According to hybrid DFT (HSE06), an AuBa2Se(001) slab [Pmmn] (9.4 Å thick layer) has a work function of 2.25 eV.
At the DFT (r2SCAN) level, Co5Fe11 [P4/mmm] shows a N(E) within ~0.4 eV of E_F of 0.370 states/eV per atom, an electron spin polarization in an energy window around E_F of -28.00 % and a largest single-site spin moment (m_max) of 2.916 μB.